Simulation summary

low-cristobalite SiO2(101) with 4.9 single silanol groups per square nanometre, reaction OH* + MeSO3H → O3SMe* + H2O (surface group's replacement), 1.63 nm² cell by transition-state theory on HSE06-D3(BJ)//r2SCAN+rVV10 (remark: not checked against measurements) → log k (base 10, s⁻¹) referenced to the adsorbed state, T = 400 °C 4.9
Si(100)-(2×1) with one OH and one H per dimer, all OH on the same side of the dimer row, reaction O-H* + O-AlCl2* → (O)2AlCl* + HCl (later ligand exchange; following O-H* + AlCl3 → O-AlCl2* + HCl; the grafted Al is bonded to one O and one OH of the surface), 1.18 nm² cell by transition-state theory on HSE06-D3(BJ)//r2SCAN+rVV10 (remark: r2SCAN+rVV10 missed its lab check on barriers; the products lie above the transition state) → log10[k(100 °C)/s⁻¹] -0.6, log10[k(200 °C)/s⁻¹] 2.2, log10[k(300 °C)/s⁻¹] 4.1, log10[k(400 °C)/s⁻¹] 5.4
Si(001) 2×1 surface without co-adsorbates, reaction I* + H* → HI(g) (recombinative desorption) at the two atoms of one dimer (Ge-I and Ge-H), 2.36 nm² cell by transition-state theory on rev-vdW-DF2//r2SCAN+rVV10 (remark: r2SCAN+rVV10 missed its lab check on barriers; the products lie above the transition state) → log10[k(400 °C)/s⁻¹] 2.7, log10[k(600 °C)/s⁻¹] 5.2, log10[k(800 °C)/s⁻¹] 6.7, log10[k(1000 °C)/s⁻¹] 7.8
otherwise bare Ge(001)-(2×1) strained −3.0% in plane, reaction SiH2* → SiH* + H* (decomposition of an adsorbed fragment; the group's H moves to a surface Ge atom that is two bonds from its site) bridging the two atoms of one dimer (Ge and Ge), 2.41 nm² cell by transition-state theory on rev-vdW-DF2//r2SCAN+rVV10 (remark: r2SCAN+rVV10 missed its lab check on barriers; the surface rearranged as it relaxed) → log10[k(300 °C)/s⁻¹] 1.9, log10[k(400 °C)/s⁻¹] 3.5, log10[k(500 °C)/s⁻¹] 4.8